Task: estimate the optB88-vdW result for Zr2Ag3PdSn2 in Pn-3m (remark: doubtful: it includes the strain energy of another functional's geometry).
Answer: E$_{mix}$ (ref. ZrPd$_2$Sn and ZrAg$_2$Sn, both Fm$\bar{3}$m) 1.394 meV atom⁻¹

Task: estimate the SCAN result for AgPdSnZr in F$\bar{4}$3m, no. 216 (remark: doubtful: it includes the strain energy of another functional's geometry).
Answer: E$_{mix}$ (ref. ZrPd$_2$Sn and ZrAg$_2$Sn, both Fm$\bar{3}$m) -36.61 meV atom⁻¹